Simulation summary

We ran rev-vdW-DF2 on Al–I bond cleavage (Al(N(CH<sub>3</sub>)<sub>2</sub>)2I* → Al(N(CH<sub>3</sub>)<sub>2</sub>)2* + I*) on the Al termination of γ-TiAl(110) and found that its Al-I distance in the transition state (breaking bond) is 3.16 Å, its magnitude of the transition state's imaginary frequency (rigid slab) is 16 cm-1, its net Bader charge on the adsorbate in the transition state is -1.30 e and its zero-point correction to the forward barrier is -0.03 eV.